Computed values

AgAlSe₂ (silver aluminum diselenide) (P4₂/m)
functional: r²SCAN
K0: 11 GPa